First-principles data

## monoclinic hafnium oxide in P2<sub>1</sub>/c, W–Mg complex (W<sub>Hf</sub>–Mg<sub>Hf</sub>)
HSE06 results
remark: shallow levels aren't counted
lowest stable charge: -3 e

## baddeleyite (zirconia), Ti–C complex (Ti<sub>Zr</sub>–C<sub>O</sub>)
HSE06 results
remark: some electrons of C_O–Ti_Zr(-3) may be the host's own; shallow levels aren't counted
lowest stable charge: -3 e